DFT results

Crystal, Symmetry, System, Method, Result
tetragonal La2PtZn3Ga4, P-4m2, "Va_Pt (q = 0) defect, 40-atom cell", optPBE-vdW, density of states within about 0.4 eV of the Fermi energy 0.463 states/eV per atom
trigonal Hf3RhCu2Al3, P31m, -, v2-sregTM, density of states within about 0.4 eV of the Fermi energy 0.637 states/eV per atom
tetragonal MnPt5P, P4/mmm, "Au_Pt defect (11-fold site), 1 in 20", GGA-PBEsol, density of states within about 0.4 eV of the Fermi energy 0.403 states/eV per atom; spin polarisation near the Fermi level 35.50 %; largest single-site spin moment (m_max) 3.979 Bohr magnetons
hexagonal Cr5BSi3, P6_3/mcm, -, GGA-PBEsol, density of states within about 0.4 eV of the Fermi energy 0.992 states/eV per atom; spin polarisation near the Fermi level -1.79 %; largest single-site spin moment (m_max) 0.358 Bohr magnetons